Within a dielectric-dependent hybrid+SOC, LaScO3/KTaO3 on NdScO3(001) is found to have a valence band discontinuity ΔE_v (positive if higher in the first layer) of 0.035 eV, a calculated band gap of the first layer of 6.184 eV and a calculated band gap of the second layer of 3.717 eV.